DFT results

Crystal; Space group; Case; Functional; Remark; net spin moment [μB per atom]
LuVO4; -; film with its surfaces parallel to the (001) planes, approximately 8 Å thick, indexed in the ordered unit cell, with Se on the outermost O sites; HSE12s; -; 0.2
Sc3Co2RhPt6; C2/m, No. 12; -; HISS; -; 0.4
(110) RhNi4Cu4 surface; I4/mmm, No. 139; 10.7 Å thick; DFT-PBEsol; -; 0.2
(100) Ti2Cu3Al surface; Cmmm, No. 65; 4.1 Å thick; DFT-PBEsol; -; 0.4
Ti5NbZn6; Immm; -; DFT-PBEsol; doubtful; 0.1
Pt3Ni5; P4/mmm; (110) surface, 5.6 Å film; DFT-r2SCAN; -; 0.7
MnCo4Al5; P4/mmm, No. 123; -; DFT (LDA); -; 0.2
Hf7CrZn4N4; Cm, No. 8; -; DFT-r2SCAN; -; 0.1
(10-10) Ti6CoS2 surface; P-62m, No. 189; 17.3 Å thick; vdW-DF-cx; -; 0.1
WTi2O6; -; film with its surfaces parallel to the (10-10) planes, ~13 Å thick, indexed on the ordered crystal's axes; DFT-r2SCAN; -; 0.2
(110) MnFe3PtNi3 surface; P4mm, No. 99; 7.3 Å thick; WC; -; 1.9
(100) Rb2CrCl4 surface; I4/mmm, No. 139; 7.4 Å thick; DFT-HSE06; -; 0.6
(001) IrIn2O6 surface; P42/mnm, No. 136; 9.8 Å thick; r2SCAN+D3(BJ); -; 0.3
Ti4In; -; (010) film, about 8 Å thick ({001} on the underlying tetragonal axes), with Tl for the outermost In; DFT-r2SCAN; -; 0.5
Co2Ni; I41/amd; (001) surface, 10.3 Å film; BEEF-vdW; -; 1.4
(100) Pt7Ni4 surface; P-1, No. 2; 4.5 Å thick; BEEF-vdW; -; 0.4
(010) Li3SbNi2O6 surface; C2/m, No. 12; 13.4 Å thick; HISS; -; 0.3
(010) MnFe4Ni surface; Amm2, No. 38; 4.2 Å thick; DFT-PBEsol; doubtful; 2.1
CoAlGe; P4/nmm; (100) surface, 5.8 Å film; SOGGA; -; 0.1
PuNiC2; Amm2; (010) surface, 6.8 Å film; DFT-PBEsol; -; 1.4
Cr2PdTe6; P-31m, No. 162; isolated sheet, layer number N = 1; rVV10; -; 0.6
(100) Cr4Fe surface; C2/m, No. 12; 11.5 Å thick; DFT-r2SCAN; doubtful; 0.8
(100) UNi2P2 surface; I4/mmm, No. 139; 5.6 Å thick; PBEsol+SOC; doubtful; 0.4
Mn2Ge; I4/mmm; -; DFT (LDA); -; 2.0